First-principles data

ZrSn2S6 (space group P-31m, no. 162) / rVV10 / volume 23.8 Å³ per atom
SnSiS2Te2 (space group P2_1, no. 4) / r²SCAN+D3(BJ) / volume 31.8 Å³ per atom